Mo3KTe3 [P63/m]
functional: r²SCAN+rVV10
5p orbital population per Te atom (occupied states): 4.5
mean energy of the filled tellurium 5p states measured from the Fermi level: -3.54 eV

PuUK2N4 [P2/m]
functional: r2SCAN meta-GGA
3p orbital population per K atom (occupied states): 6.0
centre of gravity of the occupied K 3p states with respect to the top of the valence band: -14.68 eV
6d orbital population per U atom (occupied states): 1.9
centre of gravity of the occupied U 6d states with respect to the top of the valence band: -3.10 eV
5f orbital population per U atom (occupied states): 2.6
centre of gravity of the occupied U 5f states with respect to the top of the valence band: -1.83 eV

AuPtNb [Cmcm]
functional: r2SCAN meta-GGA
4d orbital population per Nb atom (occupied states): 4.3
mean energy of the filled niobium 4d states measured from the Fermi level: -2.77 eV
5d orbital population per Pt atom (occupied states): 8.8
mean energy of the filled platinum 5d states measured from the Fermi level: -3.99 eV
5d orbital population per Au atom (occupied states): 9.6
mean energy of the filled gold 5d states measured from the Fermi level: -5.17 eV

C18H30CoN8O10 [P-1]
functional: r²SCAN+rVV10
3d orbital population per Co atom (occupied states): 7.2
centre of gravity of the occupied Co 3d states with respect to the top of the valence band: -1.66 eV
2p orbital population per C atom (occupied states): 2.4
centre of gravity of the occupied C 2p states with respect to the top of the valence band: -5.93 eV
2p orbital population per O atom (occupied states): 4.9
centre of gravity of the occupied O 2p states with respect to the top of the valence band: -4.67 eV

AuLaBaSe2S [Cmcm]
functional: r²SCAN+rVV10
5p orbital population per Ba atom (occupied states): 6.0
centre of gravity of the occupied Ba 5p states with respect to the top of the valence band: -12.75 eV
5d orbital population per La atom (occupied states): 1.9
4f orbital population per La atom (occupied states): 0.2
centre of gravity of the occupied La 4f states with respect to the top of the valence band: -1.37 eV
5d orbital population per Au atom (occupied states): 9.7

Al3Gd [R-3m]
functional: r2SCAN meta-GGA
5d orbital population per Gd atom (occupied states): 2.7
mean energy of the filled gadolinium 5d states measured from the Fermi level: -2.26 eV
4f orbital population per Gd atom (occupied states): 7.0
mean energy of the filled gadolinium 4f states measured from the Fermi level: -4.94 eV
3p orbital population per Al atom (occupied states): 2.0
mean energy of the filled aluminum 3p states measured from the Fermi level: -3.10 eV

Li2Ce2Ge3 [Cmcm]
functional: r2SCAN meta-GGA
5d orbital population per Ce atom (occupied states): 2.2
mean energy of the filled cerium 5d states measured from the Fermi level: -2.18 eV
4f orbital population per Ce atom (occupied states): 1.2
mean energy of the filled cerium 4f states measured from the Fermi level: -0.32 eV
4s orbital population per Ge atom (occupied states): 1.4
mean energy of the filled germanium 4s states measured from the Fermi level: -8.27 eV

C12H16N2OS [P-1]
functional: r²SCAN+rVV10
2p orbital population per N atom (occupied states): 3.6
centre of gravity of the occupied N 2p states with respect to the top of the valence band: -6.03 eV
3p orbital population per S atom (occupied states): 4.4
centre of gravity of the occupied S 3p states with respect to the top of the valence band: -1.14 eV

V3RuRh4 [Amm2]
functional: r2SCAN meta-GGA
3d orbital population per V atom (occupied states): 3.8
mean energy of the filled vanadium 3d states measured from the Fermi level: -2.00 eV
4d orbital population per Ru atom (occupied states): 7.3
mean energy of the filled ruthenium 4d states measured from the Fermi level: -2.86 eV
4d orbital population per Rh atom (occupied states): 8.2
mean energy of the filled rhodium 4d states measured from the Fermi level: -3.19 eV

FeV3Zr2 [P63/mmc]
functional: r2SCAN meta-GGA
4d orbital population per Zr atom (occupied states): 3.2
mean energy of the filled zirconium 4d states measured from the Fermi level: -1.49 eV
3d orbital population per V atom (occupied states): 3.9
mean energy of the filled vanadium 3d states measured from the Fermi level: -1.40 eV
3d orbital population per Fe atom (occupied states): 6.8
mean energy of the filled iron 3d states measured from the Fermi level: -2.43 eV

Cs2CrUO12I2 [P21/c]
functional: r2SCAN meta-GGA
5p orbital population per Cs atom (occupied states): 6.0
centre of gravity of the occupied Cs 5p states with respect to the top of the valence band: -5.79 eV
3d orbital population per Cr atom (occupied states): 3.9
centre of gravity of the occupied Cr 3d states with respect to the top of the valence band: -3.80 eV
6d orbital population per U atom (occupied states): 1.7
centre of gravity of the occupied U 6d states with respect to the top of the valence band: -3.50 eV

BaSrTi2OSe2F2 [I4mm]
functional: r2SCAN meta-GGA
5p orbital population per Ba atom (occupied states): 5.9
mean energy of the filled barium 5p states measured from the Fermi level: -14.77 eV
3d orbital population per Ti atom (occupied states): 2.7
mean energy of the filled titanium 3d states measured from the Fermi level: -2.24 eV
2p orbital population per O atom (occupied states): 5.0
mean energy of the filled oxygen 2p states measured from the Fermi level: -6.47 eV

PtS4F [P-1]
functional: r²SCAN+rVV10
5d orbital population per Pt atom (occupied states): 8.6
centre of gravity of the occupied Pt 5d states with respect to the top of the valence band: -2.74 eV
3p orbital population per S atom (occupied states): 3.8
centre of gravity of the occupied S 3p states with respect to the top of the valence band: -3.96 eV
2p orbital population per F atom (occupied states): 5.2
centre of gravity of the occupied F 2p states with respect to the top of the valence band: -5.86 eV

AlIn2Au8 [Immm]
functional: r2SCAN meta-GGA
5d orbital population per Au atom (occupied states): 9.7
mean energy of the filled gold 5d states measured from the Fermi level: -4.81 eV
5s orbital population per In atom (occupied states): 1.3
mean energy of the filled indium 5s states measured from the Fermi level: -6.28 eV
5p orbital population per In atom (occupied states): 2.4
mean energy of the filled indium 5p states measured from the Fermi level: -3.96 eV

C24H16FeN10Se2 [P-1]
functional: r²SCAN+rVV10
1s orbital population per H atom (occupied states): 0.6
centre of gravity of the occupied H 1s states with respect to the top of the valence band: -7.11 eV
4p orbital population per Se atom (occupied states): 4.3
centre of gravity of the occupied Se 4p states with respect to the top of the valence band: -2.03 eV

Sn3BiSe6 [P21/m]
functional: r²SCAN+rVV10
6s orbital population per Bi atom (occupied states): 2.0
mean energy of the filled bismuth 6s states measured from the Fermi level: -10.85 eV
6p orbital population per Bi atom (occupied states): 2.3
5s orbital population per Sn atom (occupied states): 1.6
mean energy of the filled tin 5s states measured from the Fermi level: -6.86 eV
5p orbital population per Sn atom (occupied states): 1.9

SrBa3F8 [I4/mmm]
functional: r2SCAN meta-GGA
5p orbital population per Ba atom (occupied states): 5.9
centre of gravity of the occupied Ba 5p states with respect to the top of the valence band: -8.08 eV
2p orbital population per F atom (occupied states): 5.8
centre of gravity of the occupied F 2p states with respect to the top of the valence band: -0.69 eV

AlAu4Cu5 [P-1]
functional: r2SCAN meta-GGA
3d orbital population per Cu atom (occupied states): 9.8
mean energy of the filled copper 3d states measured from the Fermi level: -2.74 eV
5d orbital population per Au atom (occupied states): 9.7
mean energy of the filled gold 5d states measured from the Fermi level: -5.22 eV
3p orbital population per Al atom (occupied states): 2.7
mean energy of the filled aluminum 3p states measured from the Fermi level: -4.45 eV

Cu2InF8 [I422]
functional: r2SCAN meta-GGA
3d orbital population per Cu atom (occupied states): 9.0
mean energy of the filled copper 3d states measured from the Fermi level: -2.31 eV
5s orbital population per In atom (occupied states): 0.4
mean energy of the filled indium 5s states measured from the Fermi level: -6.29 eV
5p orbital population per In atom (occupied states): 0.5
mean energy of the filled indium 5p states measured from the Fermi level: -4.71 eV

Ni2IrGa3 [P4/mmm]
functional: r2SCAN meta-GGA
3d orbital population per Ni atom (occupied states): 8.9
mean energy of the filled nickel 3d states measured from the Fermi level: -2.19 eV
5d orbital population per Ir atom (occupied states): 8.1
mean energy of the filled iridium 5d states measured from the Fermi level: -3.42 eV
4s orbital population per Ga atom (occupied states): 1.0
mean energy of the filled gallium 4s states measured from the Fermi level: -8.16 eV

NiMg2O3 [C2/m]
functional: r²SCAN+U
3d orbital population per Ni atom (occupied states): 8.2
centre of gravity of the occupied Ni 3d states with respect to the top of the valence band: -2.52 eV
2p orbital population per O atom (occupied states): 5.4
centre of gravity of the occupied O 2p states with respect to the top of the valence band: -2.59 eV

IrCo2Fe3 [Cmmm]
functional: r2SCAN meta-GGA
3d orbital population per Fe atom (occupied states): 6.6
mean energy of the filled iron 3d states measured from the Fermi level: -3.78 eV
3d orbital population per Co atom (occupied states): 7.8
mean energy of the filled cobalt 3d states measured from the Fermi level: -3.06 eV
5d orbital population per Ir atom (occupied states): 8.2
mean energy of the filled iridium 5d states measured from the Fermi level: -3.66 eV

PuKO4 [C2/c]
functional: r²SCAN+U
3p orbital population per K atom (occupied states): 6.0
centre of gravity of the occupied K 3p states with respect to the top of the valence band: -11.30 eV
6d orbital population per Pu atom (occupied states): 1.6
centre of gravity of the occupied Pu 6d states with respect to the top of the valence band: -3.22 eV
5f orbital population per Pu atom (occupied states): 4.8
centre of gravity of the occupied Pu 5f states with respect to the top of the valence band: -1.68 eV

ZnAgBaSb2 [I-4m2]
functional: r²SCAN+rVV10
5p orbital population per Ba atom (occupied states): 6.0
mean energy of the filled barium 5p states measured from the Fermi level: -13.92 eV
4d orbital population per Ag atom (occupied states): 9.8
mean energy of the filled silver 4d states measured from the Fermi level: -4.97 eV
3d orbital population per Zn atom (occupied states): 10
mean energy of the filled zinc 3d states measured from the Fermi level: -7.54 eV

NbNpTlO6 [P-31c]
functional: r²SCAN+U
6s orbital population per Tl atom (occupied states): 1.9
centre of gravity of the occupied Tl 6s states with respect to the top of the valence band: -2.37 eV
6p orbital population per Tl atom (occupied states): 0.4
centre of gravity of the occupied Tl 6p states with respect to the top of the valence band: -3.10 eV
6d orbital population per Np atom (occupied states): 1.6
centre of gravity of the occupied Np 6d states with respect to the top of the valence band: -3.96 eV

FeTi3V2(PO4)6 [R3]
functional: r²SCAN+U
3d orbital population per Fe atom (occupied states): 6.1
centre of gravity of the occupied Fe 3d states with respect to the top of the valence band: -3.44 eV
3d orbital population per Ti atom (occupied states): 1.9
centre of gravity of the occupied Ti 3d states with respect to the top of the valence band: -6.49 eV
3d orbital population per V atom (occupied states): 3.4
centre of gravity of the occupied V 3d states with respect to the top of the valence band: -1.20 eV

silver gallium disulfide [Pmn21]
functional: r2SCAN meta-GGA
4d orbital population per Ag atom (occupied states): 9.8
centre of gravity of the occupied Ag 4d states with respect to the top of the valence band: -3.61 eV
4s orbital population per Ga atom (occupied states): 1.0
centre of gravity of the occupied Ga 4s states with respect to the top of the valence band: -8.94 eV
4p orbital population per Ga atom (occupied states): 1.7
3p orbital population per S atom (occupied states): 4.7

ReTmSr2O6 [Fm-3m]
functional: r2SCAN meta-GGA
5d orbital population per Tm atom (occupied states): 1.4
mean energy of the filled thulium 5d states measured from the Fermi level: -5.21 eV
5d orbital population per Re atom (occupied states): 4.3
mean energy of the filled rhenium 5d states measured from the Fermi level: -5.25 eV
2p orbital population per O atom (occupied states): 5.0
mean energy of the filled oxygen 2p states measured from the Fermi level: -4.67 eV

Sr2Ag3In4Al [P-4m2]
functional: r2SCAN meta-GGA
3p orbital population per Al atom (occupied states): 2.3
mean energy of the filled aluminum 3p states measured from the Fermi level: -2.92 eV

Ga2Co3Mn [Cmmm]
functional: r2SCAN meta-GGA
3d orbital population per Mn atom (occupied states): 5.7
mean energy of the filled manganese 3d states measured from the Fermi level: -2.39 eV
3d orbital population per Co atom (occupied states): 7.9
mean energy of the filled cobalt 3d states measured from the Fermi level: -1.88 eV
4s orbital population per Ga atom (occupied states): 1.1
mean energy of the filled gallium 4s states measured from the Fermi level: -7.56 eV

In4LaBa3 [P4/mmm]
functional: r2SCAN meta-GGA
5p orbital population per Ba atom (occupied states): 5.9
mean energy of the filled barium 5p states measured from the Fermi level: -14.11 eV
5d orbital population per La atom (occupied states): 2.2
mean energy of the filled lanthanum 5d states measured from the Fermi level: -1.85 eV
4f orbital population per La atom (occupied states): 0.1
mean energy of the filled lanthanum 4f states measured from the Fermi level: -0.96 eV

Ga2In3NiY3 [P-62m]
functional: r2SCAN meta-GGA
4d orbital population per Y atom (occupied states): 2.1
mean energy of the filled yttrium 4d states measured from the Fermi level: -2.19 eV
3d orbital population per Ni atom (occupied states): 8.9
mean energy of the filled nickel 3d states measured from the Fermi level: -1.86 eV
5s orbital population per In atom (occupied states): 1.0
mean energy of the filled indium 5s states measured from the Fermi level: -6.36 eV